Calculated properties

Al2MoTi (space group Imm2), (010) surface plane, film 10.5 angstroms in thickness by mBEEF (remark: doubtful: it includes the strain energy of another functional's geometry) → surface energy σ 1.9 J/m²
ZnIr5Ta4 (space group P4/mmm), (101) surface plane, film 11.4 angstroms in thickness by optPBE-vdW (remark: doubtful: it includes the strain energy of another functional's geometry) → surface energy σ 2.8 J/m²